[r2SCAN] B₇NP₆ (space group I4̄m2, no. 119): E_f = -0.40 eV/atom
[r2SCAN+rVV10] Si4H8N2S2 (space group C2/c): E_f = -0.22 eV/atom
[r2SCAN+rVV10] Ni₄InSn₂Sb (space group Pmm2, no. 25): E_f = -0.12 eV/atom
[OFR2] Zn₇HgSe₇Te (space group P3m1, no. 156) (remark: doubtful: it includes the strain energy of another functional's geometry): E_f = -0.62 eV/atom
[HSE06] ZnAl₂SnO₆ (space group R3, no. 146): E_f = -2.36 eV/atom
[r2SCAN+D3(BJ)] C₆H₅IN₂ (space group P1̄, no. 2): E_f = -0.03 eV/atom
[PET-OMat-S (machine-learned potential)] TiPd₃Au₂ (space group Cmmm, no. 65): E_f = -0.46 eV/atom
[r2SCAN] CeFe2Zn3 (space group P6/mmm) (remark: doubtful): E_f = -0.07 eV/atom
[PBEsol] CdRhF6 (space group R-3): E_f = -1.74 eV/atom
[HSE06+D3(BJ)] C24H12Br6 (space group P-1) (remark: doubtful: it includes the strain energy of another functional's geometry): E_f = 0.11 eV/atom
[HSE06] Al₅InP₂As₄ (space group P3m1, no. 156) (remark: doubtful: it includes the strain energy of another functional's geometry): E_f = -0.59 eV/atom
[PBEsol] In₄AlP₃SbAs (space group Cm, no. 8), ordering with P1 symmetry, 67% of pairs unlike: E_f = -0.19 eV/atom
[mBEEF] AcAgTeO₆ (space group P312, no. 149) (remark: doubtful: the cells may be in different spin or electronic states, so their differences needn't come from the stated change): E_f = -1.67 eV/atom
[r2SCAN] TaNb4Mo5 (space group P4/mmm): E_f = -0.14 eV/atom
[PET-OMat-S (machine-learned potential)] Ce₃Pt₄Ge₂Si₂ (space group Immm, no. 71): E_f = -1.05 eV/atom
[TM] Co₆N (space group P3̄1m, no. 162) (remark: doubtful: it includes the strain energy of another functional's geometry): E_f = 0.09 eV/atom